Simulation summary

formula & space group & case & functional & remark & result \\
\hline
gaseous GaCp3 & - & name: tris(cyclopentadienyl)gallium & r2SCAN-D4//ωB97X-D3(BJ) & not checked against measurements & IE_v 7.51 eV; IE_ad (rearranged cation structure) 7.35 eV; adiabatic electron affinity Eea 0.96 eV; vertical electron detachment energy of the anion 1.84 eV \\
monoclinic gallium oxide & - & C-vacancy pair (CO–VO), charge -1, spin 1/2, on the O site with 3 Ga at a mean 1.91 Å and the O site with 4 Ga at a mean 2.01 Å, about Cs symmetry, nucleus: O with 3 Ga at 1.83 to 1.95 Å, 3.53 Å from the atom with the most spin, mean of 2 alike & DD-PBE0 on HSE06 geometries & this charge is never the stable one & Fermi contact hyperfine coupling a_iso of ¹⁷O -8.28 MHz; ¹⁷O dipolar hyperfine coupling T (A∥ = a_iso + 2T) -1.44 MHz; oxygen-17 quadrupole coupling constant (QCC) 5.94 MHz; Voronoi spin population of the atom 0.012 electrons \\
hexagonal La2O3 & P-3m1 & N on O's site next to a vacancy of La, charge +4, at a 4-fold site of O, C1 symmetry, local vibrational mode: the 2nd highest of 6 & HSE06 at r2SCAN's lattice & its lab check passed, but had no case like this & harmonic vibrational wavenumber 1420 1/cm \\
interstitial oxygen near the interface between amorphous Al₂O₃ and the underlying amorphous In₃GaZn₂O₈ & - & 1.5 Å into the amorphous Al2O3 from interface 2, bonded to 2 O at charge +2, bonded to 2 Al + 1 Ga at charge -2 & HISS & one site in one model; its depth differs with its charge; the same calculation in HSE06 missed its lab check & +1/0 CTL referenced to the VBM of amorphous In₃GaZn₂O₈ 1.35 eV \\
V2AlC & P63/mmc & interstitial Fe & r²SCAN & - & μ(Fe) 1.96 Bohr magnetons; Ω_rel 12.9 Å³; minimum Fe-Al distance 2.17 angstrom; minimum Fe-V distance 2.45 angstrom \\
In₂O₃ glass & - & reaction In-O + H2 → In-H + H-O of one molecule with one In-O bond, at one 2.13 Å bond picked for a low transition state, with the attacked In bonded to 5 O, and the leaving O to 4 In at angles of 102°, 112° and 141° to the bond & r2SCAN+rVV10 & not checked against measurements; a learned potential made the glass; other bonds change too; the search is unsure in glasses with a metal; includes a lasting rearrangement of the glass & energy of the pre-reaction complex relative to the gas-phase molecule and the bare glass 0.83 eV \\
amorphous As2Se3 & - & reaction Se-Se + HF → Se-F + H-Se of one molecule with one Se-Se bond, at one 2.37 Å bond picked as typical, with the attacked Se bonded to 1 Se and 1 As, and the leaving Se to 1 Se and 1 As at an angle of 90° to the bond, in the product & r2SCAN+rVV10 & a learned potential made the glass & Bader atomic charge Q of the attacked selenium centre 0.31 e; Bader charge of the leaving selenium -0.11 e; QTAIM charge of the molecule's F atom -0.65 e; Bader charge q(H) of the transferred atom 0.00 e \\
cubic aluminum phosphide & - & B at an interstitial site (Bᵢ), charge +1, no free-carrier scattering, 1e20 defects/cm³, 300 K, relaxation-time approximation & HSE06 (partly with r2SCAN force constants) + T-matrix and Boltzmann transport & the same calculation in r2SCAN missed its lab check on dopants that give free carriers; the defect's scattering is probably a little low; from a small supercell, whose images affect the defect strongly & ν at 50% cumulative κL 2.7 THz; phonon MFP at 50% thermal conductivity accumulation 100 nm \\
amorphous In-Ga-Zn oxide (In:Ga:Zn = 5:1:6) & - & H atom (neighbours Zn at 1.66 Å (which has 3 O), Zn at 1.74 Å (3 O); nearest O at 2.64 and 2.93 Å) at an O vacancy holding two H (charge +2; as one H on metal and a hydroxyl; the missing O was bonded to 1 In and 2 Zn; nearest metals Zn at 1.9 Å, Zn at 2.0 Å, In at 2.2 Å, Zn at 2.7 Å and Zn at 3.1 Å) & r²SCAN & such values missed their lab check, which had only other elements; a learned potential made the glass & ²H QCC (C_Q) 0.067 MHz; EFG asymmetry parameter η 0.31 \\
anatase titanium dioxide & - & N diffusing interstitially, path: the lowest for long-range travel within one plane, charge -1 & HSE06 & not checked against measurements & ΔP_min, lowest principal value of the transition-state elastic dipole tensor less the orientational average of the ground-state one (P > 0 for expansion) -4.4 eV; middle principal value of the elastic dipole difference between the transition state and the orientational average of the ground state, positive for expansion -1.2 eV; ΔP_max, largest principal elastic dipole of the transition state after subtracting the orientation-averaged ground-state dipole (positive for dilatation of the crystal) 3.5 eV \\
TiRu & Pm3̄m & vacancy-mediated migration of Fe, on Ru's site, paired with a vacancy of Ru & r²SCAN & - & Bader charge on Fe in the most stable configuration -1.23 e; magnetic moment of Fe in the lowest-energy state 0.65 Bohr magnetons; defect-induced volume change upon relaxation, lowest-energy state -6.7 Å³; shortest Fe–Ti interatomic distance in the most stable configuration 2.61 angstrom; shortest Fe–Ru interatomic distance in the most stable configuration 3.04 angstrom \\
low-density non-crystalline InGaZnO₄ (mass density 5.24 g/cm³) & - & Ga atom (bonded to 5 O; to 4 O without the defect; 3.21 Å from the defect) at an O vacancy (charge +2; the missing O was bonded to 1 In and 2 Ga; nearest metals Ga at 2.0 Å, In at 2.6 Å, Zn at 2.8 Å, Ga at 2.8 Å and Ga at 3.2 Å) & LAK on r2SCAN geometries & such values missed their lab check; a learned potential made the glass; includes a lasting rearrangement of the glass & ⁷¹Ga NMR quadrupolar coupling parameter C_Q -13.9 MHz \\